Simulation summary

r²SCAN gives the (1 1 1) NiSc$_2$ surface (Fd$\bar{3}$m, No. 227) (outermost layer half a plane of Sc, subsurface Ni) a work function of 3.2 eV. r²SCAN predicts that a dilute solid solution of arsenic in Nb$_3$Si$_2$ (P4/mbm, No. 127) (remark: it replaces Si; with a chemical potential of -0.3 eV for the replaced atom) has a heat of solution from its element of 0.34 eV. r2SCAN with HSE06 band edges predicts that H at an interstitial site (H$_\text{i}$) in calcium magnesium metasilicate (CaMgSi$_2$O$_6$) (C2/c, No. 15) (defect formation energy minimized over growth conditions) has a formation energy with Fermi level at valence band top (charge +1) of -1.98 eV and a formation energy with Fermi level at valence band top (charge -1) of 5.89 eV. r2SCAN+U predicts that MgV$_4$O$_{10}$·4H$_2$O (P$\bar{1}$, No. 2) has a theoretical band gap of 1.8 eV.